Ti₂CuAl [P4/mmm, #123] by EAM (force field) -> bulk modulus B0 84 GPa
ordered SnSi₁.₅Ge₀.₅C₂ [R3m, #160] by MACE-MPA-0 (machine-learned potential) -> bulk modulus B0 123 GPa
ordered In₀.₂Al₀.₈P₀.₆As₀.₄ [Imm2, #44] by DFT (PBEsol) -> bulk modulus B0 77 GPa
YSc₂N₃ [Pmmm, #47] by DFT (PBE) -> bulk modulus B0 181 GPa
Ba₂TiMnO₆ [P4/mmm, #123] by MACE-MPA-0 (machine-learned potential) (remark: not the ground state) -> bulk modulus B0 150 GPa
InN [F4̄3m, #216] by PET-OMat-S+D3(BJ) (machine-learned potential) -> bulk modulus B0 126 GPa [expt.: InN (wurtzite, P63mc): bulk modulus = 125.5 GPa (fitted with unusually high pressure derivative 12.7, angle-dispersive X-ray diffraction)]
ordered Cd₀.₇₅Zn₀.₂₅Te₀.₅Se₀.₅ [Amm2, #38] by Stillinger-Weber (force field) -> bulk modulus B0 52 GPa
CaMg₃H₈ [Immm, #71] by DFT (PBEsol) -> bulk modulus B0 47 GPa
NaLaOSe [R3m, #160] by DFT (PBE) (remark: doubtful: the cell is unstable against strain in DFT) -> bulk modulus B0 40 GPa
Hf3Zr2S9Se [Cm] by PET-OMat-S+D3(BJ) (machine-learned potential) -> bulk modulus B0 41 GPa
ordered In₂Sc₀.₅Al₀.₅As₂N [P3m1, #156] by PET-MAD-S 1.6 (machine-learned potential) -> bulk modulus B0 73 GPa
VW₂Ta₃C₆ [P6̄, #174] by PET-OMAD-S (machine-learned potential) -> bulk modulus B0 277 GPa